1. tetragonal rutile tin dioxide, C substituting for O: r2SCAN unpaired electrons (charge +6) 0.0, unpaired electrons (charge +4) 0.0, unpaired electrons (charge +3) 1
2. O-covered Mo(110) (0.50 ML, threefold sites, 2×1), surface Mo atom (bonded to O and 10 Mo, and to I of the adsorbate; 1.1 Å below the adsorbate-free surface's top heavy atom) beside intact adsorbed EtI, adsorbate coverage of 0.89 per nm²: r2SCAN on r2SCAN+rVV10 geometries Bader charge of Mo (ground state) 0.41 e, Bader charge of Mo (with the core hole, counting its charge) -0.03 e
3. Si(100)-(2×1):H,NH2 with one of each on every dimer and all NH2 along the same edge of the row, C atom (in CO; bonded to O, and to N and Si of the surface) of reacted CO (turned into CH2NO (with NH2 from the slab, on Si)), adsorbate coverage of 0.85 per nm²: HSE06 ΔSCF on r2SCAN+rVV10 geometries (remark: not checked against measurements; other products may be lower; less sure, as electrons probably drifted into a level that the hole pulls down) core-level C 1s binding-energy shift (relative to C bonded to O in gaseous CO) -5.28 eV
4. 1L-In2S3 (α-In2Se3 type), -4% equibiaxial strain, relaxation seeded with a polar structure, top/bottom metal coordination 6/4: PBEsol with spin-orbit coupling (remark: not checked against measurements; another form is lower than the polar one) valence band maximum relative to the vacuum above (at Γ) -6.717 eV, conduction band minimum relative to the vacuum above (at Γ) -5.570 eV
5. threefold-coordinated Si atom bonded to two Ge and one Si close to the interface between a HfO2/SiO2 bilayer and Si0.75Ge0.25(001) epitaxially strained to Si, 0.6 Å into the Si0.75Ge0.25 from interface 4, the lower (001) face of Si0.75Ge0.25 against SiO2, total charge +1, reaction: Si-H + H in a bond of the channel → bare Si + H2: r2SCAN + harmonic transition-state theory (remark: one path at one site in one model; a lower spin state wasn't relaxed; only H's modes are counted; no tunnelling; the same calculation in HSE06 missed its lab check) kinetic isotope effect on the forward rate, hydrogen over deuterium (at 125 °C) 2.2, kinetic isotope effect on the forward rate, hydrogen over deuterium (at 400 °C) 1.7, kinetic isotope effect on the reverse rate, hydrogen over deuterium (at 125 °C) 2.5, kinetic isotope effect on the reverse rate, hydrogen over deuterium (at 400 °C) 2.2
6. Cu2O(100) model of the Cu native oxide, with 5.6 bridging OH sites per nm², bis(cyclopentadienyl)ruthenium adsorbed, 1.43 nm² surface unit cell, gas-phase pressure of 10 Pa: transition-state theory on optB88-vdW//r2SCAN+rVV10 (remark: not checked against measurements) log10 of the equilibrium fractional coverage by the intact molecule, ignoring reactions (250 °C) -4.9
7. SiH3(NMe2) adsorbed on bare GaAs(110), undissociated, 0.74 molecules/nm²: r2SCAN+rVV10 net Bader charge on the adsorbate 0.06 e, vacuum level shift on adsorption -0.78 eV
8. CCHCH2CHCCH2CH2CHO adsorbate on Ru(0001): rev-vdW-DF2 net Bader charge on the adsorbate -1.36 e, work function change on adsorption (one adsorbate per 1.02 nm²) -0.88 eV, highest harmonic wavenumber of the adsorbate 3012 cm-1
9. In-Ga-O in the amorphous phase (In:Ga at. ratio 1:1), H atom (neighbours Ga at 1.71 Å (which has 4 O), In at 1.98 Å (5 O); nearest O at 2.35 and 2.47 Å) at interstitial H (charge -1; as H on metal; nearest metals Ga at 1.7 Å, In at 2.0 Å, Ga at 3.3 Å, In at 3.3 Å and In at 3.4 Å): r2SCAN (remark: such values missed their lab check, which had only other elements; a learned potential made the glass; usually not the lowest form at this charge) quadrupole coupling C_Q of ²H 0.068 MHz, field-gradient asymmetry η 0.12
10. gas-phase dissociative electron attachment e⁻ + AlMe(OH)2 → Al(OH)2⁻ + CH3: r2SCAN-D4//ωB97X-D3(BJ) (remark: not checked against measurements) thermochemical threshold energy at 0 K 2.07 eV
11. hydroxyl-covered monoclinic HfO2(-111) with OH densities of 2.3 nm⁻² (terminal) and 2.3 nm⁻² (bridging), surface O atom (bonded to 3 Hf, and to Hf of the adsorbate; 1.0 Å below the adsorbate-free surface's top heavy atom) beside the adsorbed product of the step O-H* + HfI4 → O-HfI3* + HI, adsorbate coverage of 0.76 per nm²: r2SCAN+rVV10 (remark: the product may have lower forms) shortest bond length O-Hf 2.09 Å, longest bond length O-Hf 2.67 Å, bond length O-Hf (to the adsorbate) 2.10 Å
12. 4H-SiC(000-1) covered with H, reaction SiH2(g) + H* → SiH3* (insertion in a surface bond) at a surface C atom, A = 0.98 nm² per surface cell: ωB97M-V//r2SCAN+rVV10 (remark: not checked against measurements) activation barrier (from the adsorbed state) 0.68 eV, reverse barrier 3.16 eV
13. Ge–S oxidation by Br2(aq) in GeS2 modeled as the GeH2(OH)-SGeH3 cluster, with 3 extra water molecules treated explicitly, 1 mol L⁻¹ etchant, oxidation via a multistep mechanism: ωB97M-V/C-PCM//B3LYP-D4 (remark: this method missed its lab check; in ωB97M-V/SMD it lies below a neighboring minimum, so is no barrier from that side) Gibbs energy of the third transition state relative to the separated reactants (H transfer, 25 °C) -23.8 kJ/mol
14. gas-phase dissociative electron attachment e⁻ + GeHMeCl2 → GeHMeCl + Cl⁻: PBE0-D3(BJ)//ωB97X-D3(BJ) (remark: not checked against measurements) thermochemical threshold energy at 0 K 0.62 eV
15. aqueous-phase scission of the germanium–oxygen bond in Ge(OH)2F-OGe(OH)3 (a molecular model for GeO2) by H2O2 (whose oxygen–oxygen bond stays intact), 3 extra explicit H2O, [etchant] = 1 M, associative pathway: ωB97M-V/SMD//B3LYP-D4 (remark: this method missed its lab check) gas-phase electronic part of the Gibbs energy barrier at 25 °C -77.6 kJ/mol, continuum solvation part of the Gibbs energy barrier at 25 °C 40.7 kJ/mol, zero-point part of the Gibbs energy barrier at 25 °C 11.1 kJ/mol, thermal enthalpy part of the Gibbs energy barrier at 25 °C -5.5 kJ/mol, entropic (-TΔS) part of the Gibbs energy barrier at 25 °C 68.4 kJ/mol
16. gas-phase dissociative electron attachment e⁻ + PhNHMe → Ph⁻ + NHMe, parent molecule: N-methylaniline: B2GP-PLYP-D3(BJ)//ωB97X-D3(BJ) (remark: not checked against measurements) thermochemical threshold energy at 0 K 3.21 eV
17. gas-phase ion-pair formation e⁻ + GaPhCl2 → GaPhCl⁺ + Cl⁻ + e⁻: r2SCAN-D4//ωB97X-D3(BJ) (remark: not checked against measurements) thermochemical threshold energy at 0 K 7.66 eV
18. alpha-cristobalite SiO2 (101) surface carrying 4.9 × 10¹⁴ single silanols/cm², band of the O-H stretch of OH bonded to Hf (the lower in wavenumber of 2 such; one mode per cell) at the reacting site after the step Hf-O-H* + SiCl4 → Hf-O-SiCl3* + HCl (earlier: HfCl4 binds at O-H and loses Cl as HCl, then H2O replaces the grafted group's Cl with OH, releasing HCl (three times)), in-plane cell area of 1.6 nm²: PBEsol (remark: not checked against measurements; a dipole slope is far from the other methods'; the product may have lower forms; rough, from few k-points) infrared intensity (per cell, summed over both in-plane directions) 45 km/mol
19. H3PO4 + In(OH)2(NH2)(H2O) → NH3 + P(O)(OH)2(OIn(OH)2(H2O)) in aqueous solution, 1 molar in pure water, molecules treated as undissociated, explicit solvent omitted: PBE0-D3(BJ)/SMD//B3LYP-D4 (remark: checked against only a few measurements) Gibbs energy of reaction at 25 °C -9.2 kJ/mol
20. gaseous AlH2(NEtMe), name: (ethylmethylamido)dihydridoaluminium: ωB97M-V//ωB97X-D3(BJ) vertical ionization energy 8.45 eV
21. one Mg atom on defect-free freestanding single-layer 1H-MoTe2, relaxed adsorbed position, 63 atoms per periodic cell of the sheet: r2SCAN+rVV10 highest filled level relative to the vacuum (on the atom's side) -4.38 eV, lowest empty level relative to the vacuum (on the atom's side) -3.83 eV
22. isolated neutral K–Cd diatomic system, different orbitals for different spins, lowest state found: scalar-relativistic r2SCAN expectation value of S² (2 Å apart) 0.76, expectation value of S² (2.2 Å apart) 0.76, expectation value of S² (2.4 Å apart) 0.76, expectation value of S² (2.6 Å apart) 0.76, expectation value of S² (2.8 Å apart) 0.76, expectation value of S² (3 Å apart) 0.76
23. α-alumina, Fe interstitial, charge 0, spin 1, about S6 symmetry, nucleus: O with 4 Al at 1.86 to 1.98 Å, 4.65 Å from the atom with the most spin, mean of 6 alike: r2SCAN on HSE06 geometries (remark: in a test radical the isotropic part was over 25% off the all-electron value) isotropic ¹⁷O hyperfine coupling a -1.16 MHz, axial ¹⁷O hyperfine coupling b (A∥ = a + 2b) -0.17 MHz
24. Ti(NH)Br3 adsorbed on the N/Ti-terminated TiN(100) surface: RPBE//rev-vdW-DF2 (remark: the same calculation in rev-vdW-DF2 missed its lab check) formation energy (against Ti(s), HBr(g), NH3(g) and H2(g)) -5.61 eV